Computed values

- ordered Sr0.875Ca0.125HfO3 (Pm-3m): MACE-MPA-0 (machine-learned potential) min. optical phonon freq. at Γ (imag. as negative) -175.7 cm-1